Simulation summary

La6MoO12 (R-3); r2SCAN+D3(BJ); static dielectric constant ε0: 29.4
CsScH2P2O8 (P21/c); r2SCAN+D3(BJ); static dielectric constant ε0: 7.6
zinc-blende silicon carbide; GGA-PBEsol; static dielectric constant ε0: 10.4; vs experiment: static permittivity = 10 (3C)
LiScSe2 (P3m1); GGA-PBEsol; static dielectric constant ε0: 15.6
C6H28N6S6Sn2 (P-1); GGA-PBEsol; static dielectric constant ε0: 6.0
YScCO (P63mc); GGA-PBEsol (remark: doubtful); static dielectric constant ε0: 22.8
Sc4AlSiNO8 (P21/c); r²SCAN; static dielectric constant ε0: 17.6
BaGe4O9 (barium tetragermanate) (P321), +1.6% biaxial strain in the (11-20) plane; GGA-PBEsol; static dielectric constant ε0: 12.1
C7H4F2Se (P21/m); r2SCAN+D3(BJ)-ATM; static dielectric constant ε0: 4.6
PbHg3S4 (P-43m); GGA-PBEsol; static dielectric constant ε0: 17.6
SnSi4O9 (C2); GGA-PBEsol; static dielectric constant ε0: 15.3
YAgSe2 (P-421m); GGA-PBEsol (remark: doubtful); static dielectric constant ε0: 18.1
ZnAl4As4S (R3m); GGA-PBEsol; static dielectric constant ε0: 11.4
Na2HfF6 (P-31m); GGA-PBEsol; static dielectric constant ε0: 5.8
InYAl2N4 (P3m1); GGA-PBEsol; static dielectric constant ε0: 11.8
AlGaN2 (P3m1), -1.2% uniaxial strain along [0001]; GGA-PBEsol; static dielectric constant ε0: 9.4
H-type lanthanum disilicate (P-1), -1.6% uniaxial strain along [010]; GGA-PBEsol; static dielectric constant ε0: 14.8
In6MoO12 (R-3); r2SCAN+D3(BJ); static dielectric constant ε0: 65.9
hexagonal La2O3 (P-3m1), -1% biaxial strain in the (11-20) plane; GGA-PBEsol; static dielectric constant ε0: 25.2; vs experiment: unstrained La2O3 (P-3m1): static permittivity = 30 (approximate)
Sr2PtO4 (Cmmm); GGA-PBEsol (remark: doubtful); static dielectric constant ε0: 10.8
CsPtO6I (P312); GGA-PBEsol; static dielectric constant ε0: 7.4
monoclinic Ba2BiSbO6; GGA-PBEsol; static dielectric constant ε0: 28.6
MgBe3Se4 (P-43m); GGA-PBEsol; static dielectric constant ε0: 8.2
CsAgO2 (Pmmm); GGA-PBEsol (remark: doubtful); static dielectric constant ε0: 10.2